We ran ωB97X-D3(BJ) on gaseous Ti(OMe)4(NHMe2)⁻ (doublet, anion of: (dimethylamine)tetramethoxotitanium) and found that its shortest centre–ligand Ti–O bond distance is 1.941 Å, its longest center-to-ligand Ti–O distance is 1.956 Å, its Ti–N separation is 2.341 Å, its N-Ti-O bond angle (min.) is 81 degrees, its max. bond angle N-Ti-O is 179 degrees and its smallest ∠(O–Ti–O) is 97 degrees. We ran ωB97X-D3(BJ) on gaseous Ti(OMe)4(SMe2)⁺ (doublet, cation of: (dimethyl sulfide)tetramethoxotitanium) and found that its shortest centre–ligand Ti–O bond distance is 1.744 Å, its longest center-to-ligand Ti–O distance is 1.897 Å, its Ti–S separation is 3.695 Å, its smallest ∠(O–Ti–O) is 105 degrees, its largest O–Ti–O bond angle is 112 degrees and its O-Ti-S bond angle (min.) is 33 degrees.